{"formula": "V12Re3Tc", "sg": "Cmmm", "xc": "r2SCAN meta-GGA", "ΔHf [eV/atom]": -0.3}
{"formula": "Cu4NiGa3Te8", "sg": "P-4, tetragonal", "xc": "r2SCAN meta-GGA", "volume per atom [Å³ per atom]": 27}
{"formula": "SrFeO4", "sg": "I41/amd, tetragonal", "xc": "r2SCAN meta-GGA", "largest site-resolved magnetic moment [μB]": 1.24, "saturation magnetisation μ_0M_s [T]": 0.00, "lowest energy among non-FM spin configurations, referenced to FM [meV per magnetic atom]": -16}
{"formula": "CsTa2WS6", "sg": "P63/mcm, hexagonal", "xc": "r2SCAN meta-GGA", "volume per atom [Å³ per atom]": 26}
{"formula": "CaYZnSbTe2", "sg": "R-3m, rhombohedral", "xc": "r2SCAN meta-GGA", "incompressibility [GPa]": 26}
{"formula": "α-CdSO4", "xc": "HSE06 hybrid DFT", "calculated bandgap energy [eV]": 5.3}
{"formula": "Be4TeSe3", "sg": "Pmn21, orthorhombic", "xc": "r2SCAN meta-GGA", "crystal density [g/cm³]": 4.49, "energy relative to competing phases [meV/atom]": 30, "cohesive energy (E_coh) [eV/atom]": 3.92}
{"formula": "NaPb", "sg": "P4/mmm", "xc": "r2SCAN meta-GGA", "G [GPa]": 16, "E-modulus [GPa]": 40}